DFT results

PBE0-D3(BJ) on r²SCAN+rVV10 geometries gives one Ne atom in vitreous ZrO2 (in the ring of 5 Zr and 5 O forming one cell's limiting constriction, whose centre lies 1.61 Å from the nearest atom of the undistorted network, shortest contact 2.12 Å for Ne···O) (remark: not checked against measurements; a learned potential made the glass; bonds of the glass change) an E_a for permeation (highest transition state on the easiest route through the glass vs. the free gas) of 3.19 eV and a diffusion energy barrier ΔE_diff (top of the easiest pathway through the glass, with the lowest-energy site as zero) of 2.73 eV.
r²SCAN+rVV10 predicts that one Ar atom in vitreous Ta2O5 (remark: not checked against measurements; a learned potential made the glass; in some cells one of the path's saddles is unconfirmed, so the barrier may be too low) has a median E_a for permeation (highest transition state on the easiest route through the glass vs. the free gas, n = 5 cells) of 3.25 eV, a permeation activation energy E_P including zero-point energy (highest point of the easiest path across the glass, gas-phase reference, 5-cell median) of 3.28 eV, a 5-cell median of the bottleneck energy on the easiest diffusion path through the glass, relative to the most stable site of 3.08 eV and a ZPE-corrected E_a for diffusion (energy maximum on the lowest-barrier route through the amorphous solid, relative to the deepest site, median of 5 cells) of 3.09 eV.
r²SCAN+rVV10 gives one H2 molecule in amorphous TiSi2O6 (at one cell's bottleneck, in a ring of 3 Ti, 4 Si and 7 O atoms, centred 2.22 Å from the nearest atom of the undisturbed glass, closest contact H to O 2.05 Å) (remark: not checked against measurements; a learned potential made the glass) an E_a for permeation (highest transition state on the easiest route through the glass vs. the free gas) of 0.34 eV, a diffusion energy barrier ΔE_diff (top of the easiest pathway through the glass, with the lowest-energy site as zero) of 0.53 eV and a ΔE_ZPE for the barrier to permeation of 0.14 eV.
rev-vdW-DF2 on r²SCAN+rVV10 geometries predicts that one He atom in a-SiBCN (8 at.% H, Si28B24N54C8H10 supercell) (single-cell bottleneck in a ring containing 4 silicon, 3 boron and 7 nitrogen atoms, center-to-nearest-atom distance 2.01 Å in the pristine glass, closest approach 2.16 Å between He and N) (remark: not checked against measurements; the glass is a bond-switching model) has an E_a for permeation (highest transition state on the easiest route through the glass vs. the free gas) of 0.89 eV and a diffusion energy barrier ΔE_diff (top of the easiest pathway through the glass, with the lowest-energy site as zero) of 0.94 eV.
PBE0-D3(BJ) on r²SCAN+rVV10 geometries predicts that one H2O molecule in vitreous HfSiO4 (single-cell bottleneck in a ring containing 2 hafnium, 5 silicon and 7 oxygen atoms, center-to-nearest-atom distance 1.82 Å in the pristine glass, closest approach 1.77 Å between H and O) (remark: not checked against measurements; a learned potential made the glass; for the intact gas, which may also react with the glass) has an E_a for permeation (highest transition state on the easiest route through the glass vs. the free gas) of 0.27 eV and a diffusion energy barrier ΔE_diff (top of the easiest pathway through the glass, with the lowest-energy site as zero) of 1.54 eV.
rev-vdW-DF2 on r²SCAN+rVV10 geometries gives one NH3 molecule in porous organosilicate glass (SiCOH) with a CH3:Si ratio of 2:3 (Si27C18O45H54 model) (bottleneck geometry for a single cell: centre to nearest atom of the empty glass 1.95 Å, shortest guest–glass separation H···H 2.35 Å) (remark: not checked against measurements; the glass is a bond-switching model; what the saddle joins is unconfirmed; one of the path's saddles is unconfirmed, so the barrier may be too low; a lower path may be missing) an E_a for permeation (highest transition state on the easiest route through the glass vs. the free gas) of -0.13 eV and a diffusion energy barrier ΔE_diff (top of the easiest pathway through the glass, with the lowest-energy site as zero) of 0.23 eV.
r²SCAN+rVV10 predicts that one N2 molecule in densified a-SiO2 (in the ring of 8 Si and 8 O forming one cell's limiting constriction, whose centre lies 1.66 Å from the nearest atom of the undistorted network, shortest contact 2.49 Å for N···O) (remark: not checked against measurements; the glass is a bond-switching model) has an E_a for permeation (highest transition state on the easiest route through the glass vs. the free gas) of 1.74 eV, a diffusion energy barrier ΔE_diff (top of the easiest pathway through the glass, with the lowest-energy site as zero) of 1.90 eV and a ΔE_ZPE for the barrier to permeation of 0.06 eV.
rev-vdW-DF2 on r²SCAN+rVV10 geometries gives one CO molecule in hydrogenated a-SiCN containing 21 atom % H (Si46N32C26H28 supercell) (one amorphous cell, at the diffusion path's bottleneck, nearest atom 1.66 Å from its center in the gas-free matrix, minimum penetrant–matrix distance C–H 1.96 Å) (remark: not checked against measurements; the glass is a bond-switching model; for the intact gas, which may also react with the glass; the gas reacts beyond the saddle) an E_a for permeation (highest transition state on the easiest route through the glass vs. the free gas) of 1.51 eV and a diffusion energy barrier ΔE_diff (top of the easiest pathway through the glass, with the lowest-energy site as zero) of 1.82 eV.
PBE0-D3(BJ) on r²SCAN+rVV10 geometries predicts that one He atom in B- and P-doped silica glass with B:P:Si = 3:2:14 (simulated as Si28B6P4O75) (at the diffusion bottleneck of one supercell, ring containing 7 Si, 1 B, 3 P and 11 O, centred 2.42 Å from the nearest atom of the undistorted network, closest approach He···O 2.48 Å) (remark: not checked against measurements; the glass is a bond-switching model) has an E_a for permeation (highest transition state on the easiest route through the glass vs. the free gas) of 0.11 eV and a diffusion energy barrier ΔE_diff (top of the easiest pathway through the glass, with the lowest-energy site as zero) of 0.17 eV.
rev-vdW-DF2 on r²SCAN+rVV10 geometries predicts that one NO molecule in amorphous Si4O5N2 (at one cell's bottleneck, in a ring of 8 Si, 3 N and 5 O atoms, centred 1.97 Å from the nearest atom of the undisturbed glass, closest contact O to O 2.41 Å) (remark: not checked against measurements; a learned potential made the glass; the search can miss sites where the gas takes an electron or reacts) has an E_a for permeation (highest transition state on the easiest route through the glass vs. the free gas) of 0.81 eV.
r²SCAN+rVV10 predicts that one He atom in vitreous HfO2 (remark: not checked against measurements; a learned potential made the glass; in some cells the top is approximate, as no saddle converged) has a median E_a for permeation (highest transition state on the easiest route through the glass vs. the free gas, n = 5 cells) of 1.97 eV, a permeation activation energy E_P including zero-point energy (highest point of the easiest path across the glass, gas-phase reference, 5-cell median) of 2.05 eV, a 5-cell median of the bottleneck energy on the easiest diffusion path through the glass, relative to the most stable site of 1.59 eV and a ZPE-corrected E_a for diffusion (energy maximum on the lowest-barrier route through the amorphous solid, relative to the deepest site, median of 5 cells) of 1.62 eV.
r²SCAN+rVV10 predicts that one Xe atom in amorphous carbon-doped silicon oxide (SiCOH) with a methyl/Si molar ratio of one third (represented by Si30C10O55H30) (one amorphous cell, at the diffusion path's bottleneck, nearest atom 2.05 Å from its center in the gas-free matrix, minimum penetrant–matrix distance Xe–H 2.82 Å) (remark: not checked against measurements; the glass is a bond-switching model) has an E_a for permeation (highest transition state on the easiest route through the glass vs. the free gas) of 0.78 eV, a diffusion energy barrier ΔE_diff (top of the easiest pathway through the glass, with the lowest-energy site as zero) of 1.01 eV and a ΔE_ZPE for the barrier to permeation of 0.01 eV.